Computed values

the reaction Hf(O)H(g) → HfH(g) + O(g) was studied in B2GP-PLYP-D3(BJ)//ωB97X-D3(BJ) (remark: not checked against measurements), where its bond dissociation energy at 0 K equals 7.95 eV. Within PBE0-D3(BJ)//ωB97X-D3(BJ), the gas-phase dissociation 4-ClC6H4NH2 → C6H6N (SMILES Nc1cc[c]cc1) + Cl (parent molecule: 4-chloroaniline) (remark: not checked against measurements) is found to have a bond dissociation energy at 0 K of 4.19 eV. the gas-phase dissociation MoO2MeCl → Mo(O)MeCl + O was studied in r2SCAN-D4//ωB97X-D3(BJ) (remark: not checked against measurements), where its bond dissociation energy at 0 K equals 6.71 eV. Within PBE0-D3(BJ)//ωB97X-D3(BJ), the gas-phase dissociation BMe2(NSi2H6) → BMe(NSi2H6) + CH3 (remark: not checked against measurements) is found to have a bond dissociation energy at 0 K of 4.21 eV. Within ωB97M-V//ωB97X-D3(BJ), the reaction SiH2(OSiH3)(g) → SiH(OSiH3)(g) + H(g) (remark: not checked against measurements) is found to have a bond dissociation energy at 0 K of 2.29 eV. Within PBE0-D3(BJ)//ωB97X-D3(BJ), the gas-phase dissociation Mo(NtBu)2(NH2)2 → Mo(NtBu)(NH2)2 + NtBu (remark: not checked against measurements; a ground state's spin is unsure) is found to have a bond dissociation energy at 0 K of 4.93 eV. bond scission in a free Zr(NH2)3 molecule to form Zr(NH2)2 and NH2 was studied in B2GP-PLYP-D3(BJ)//ωB97X-D3(BJ) (remark: not checked against measurements; a ground state's spin is unsure), where its bond dissociation energy at 0 K equals 4.56 eV. the gas-phase dissociation SnEt2Cl → SnEtCl + C2H5 was studied in B2GP-PLYP-D3(BJ)//ωB97X-D3(BJ) (remark: not checked against measurements), where its bond dissociation energy at 0 K equals 1.18 eV. the gas-phase dissociation GaMe(NMe3) → Ga(NMe3) + CH3 was studied in PBE0-D3(BJ)//ωB97X-D3(BJ) (remark: not checked against measurements), where its bond dissociation energy at 0 K equals 2.54 eV. Within r2SCAN-D4//ωB97X-D3(BJ), the gas-phase dissociation Me2NNH2 → CH3N(CH2)NH2 + H (parent molecule: 1,1-dimethylhydrazine) (remark: not checked against measurements) is found to have a bond dissociation energy at 0 K of 3.73 eV. bond scission in a free NbF5(CO) molecule to form NbF5 and CO was studied in ωB97M-V//ωB97X-D3(BJ) (remark: not checked against measurements), where its bond dissociation energy at 0 K equals 0.31 eV. Within B2GP-PLYP-D3(BJ)//ωB97X-D3(BJ), the gas-phase dissociation MoEtCl → MoCl + C2H5 (remark: not checked against measurements) is found to have a bond dissociation energy at 0 K of 2.53 eV. Within CCSD(T)//ωB97X-D3(BJ), the gas-phase dissociation GaH(OtBu) → Ga(OtBu) + H (remark: not checked against measurements) is found to have a bond dissociation energy at 0 K of 1.01 eV. Within ωB97M-V//ωB97X-D3(BJ), the gas-phase dissociation MgHEt → MgH + C2H5 (remark: not checked against measurements) is found to have a bond dissociation energy at 0 K of 2.47 eV. the gas-phase dissociation RuH(PF3)3 → Ru(PF3)3 + H was studied in B2GP-PLYP-D3(BJ)//ωB97X-D3(BJ) (remark: not checked against measurements; a ground state's spin is unsure), where its bond dissociation energy at 0 K equals 2.59 eV. the reaction CrS2(g) → CrS(g) + S(g) was studied in PBE0-D3(BJ)//ωB97X-D3(BJ) (remark: not checked against measurements), where its bond dissociation energy at 0 K equals 3.21 eV. Within ωB97M-V//ωB97X-D3(BJ), the gas-phase dissociation guan → (CH3)2NC(N)NCH(CH3)2 + iPr (parent molecule: the neutral radical of the N,N'-diisopropyl-2-dimethylamidoguanidinato ligand) (remark: not checked against measurements) is found to have a bond dissociation energy at 0 K of 3.09 eV. the gas-phase dissociation AlH2(NMe3) → AlH2 + NMe3 was studied in PBE0-D3(BJ)//ωB97X-D3(BJ) (remark: not checked against measurements), where its bond dissociation energy at 0 K equals 1.20 eV. the gas-phase dissociation (SiMe2OMe)2O → (CH3)2SiOSi(CH3)2OCH3 + OCH3 (parent molecule: 1,3-dimethoxytetramethyldisiloxane) was studied in PBE0-D3(BJ)//ωB97X-D3(BJ) (remark: not checked against measurements), where its bond dissociation energy at 0 K equals 4.91 eV. Within r2SCAN-D4//ωB97X-D3(BJ), the gas-phase dissociation ZnH(OH) → ZnH + OH (remark: not checked against measurements) is found to have a bond dissociation energy at 0 K of 4.24 eV. Within PBE0-D3(BJ)//ωB97X-D3(BJ), the gas-phase dissociation Mo(CO)(NO) → Mo(CO) + NO (remark: not checked against measurements; a ground state's spin is unsure) is found to have a bond dissociation energy at 0 K of 2.89 eV. the gas-phase dissociation Si(iPr)F3 → SiF3 + iPr was studied in CCSD(T)//ωB97X-D3(BJ) (remark: not checked against measurements), where its bond dissociation energy at 0 K equals 4.05 eV. Within PBE0-D3(BJ)//ωB97X-D3(BJ), the reaction CF3CH2OH(g) → OCH2CF3(g) + H(g) (parent molecule: 2,2,2-trifluoroethanol) (remark: not checked against measurements) is found to have a bond dissociation energy at 0 K of 4.31 eV. the gas-phase dissociation Si(nPr)(OMe)2 → Si(OMe)2 + nPr was studied in ωB97M-V//ωB97X-D3(BJ) (remark: not checked against measurements), where its bond dissociation energy at 0 K equals 1.41 eV. Within PBE0-D3(BJ)//ωB97X-D3(BJ), the reaction CHF2O(g) → HCOF(g) + F(g) (parent molecule: difluoromethoxy radical) (remark: not checked against measurements) is found to have a bond dissociation energy at 0 K of 1.25 eV. Within CCSD(T)//ωB97X-D3(BJ), the gas-phase dissociation GaF2I → GaFI + F (remark: not checked against measurements) is found to have a bond dissociation energy at 0 K of 5.19 eV. the reaction SnOCl2(g) → SnCl2(g) + O(g) was studied in B2GP-PLYP-D3(BJ)//ωB97X-D3(BJ) (remark: not checked against measurements), where its bond dissociation energy at 0 K equals 2.26 eV. the gas-phase dissociation GaI2 → GaI + I was studied in ωB97M-V//ωB97X-D3(BJ) (remark: not checked against measurements), where its bond dissociation energy at 0 K equals 0.93 eV. bond scission in a free Sc(SiH3)Cl2 molecule to form ScCl2 and SiH3 was studied in ωB97M-V//ωB97X-D3(BJ) (remark: not checked against measurements), where its bond dissociation energy at 0 K equals 2.35 eV. Within r2SCAN-D4//ωB97X-D3(BJ), the gas-phase dissociation PMe2Ph → PMe2 + Ph (remark: not checked against measurements) is found to have a bond dissociation energy at 0 K of 3.27 eV. the gas-phase dissociation Si2H5(NiPr2) → SiH3SiH2NCH(CH3)2 + iPr (parent molecule: (diisopropylamino)disilane) was studied in ωB97M-V//ωB97X-D3(BJ) (remark: not checked against measurements), where its bond dissociation energy at 0 K equals 3.42 eV. Within r2SCAN-D4//ωB97X-D3(BJ), the reaction IrCl2(OH)(g) → IrCl(OH)(g) + Cl(g) (remark: not checked against measurements; a ground state's spin is unsure) is found to have a bond dissociation energy at 0 K of 2.89 eV.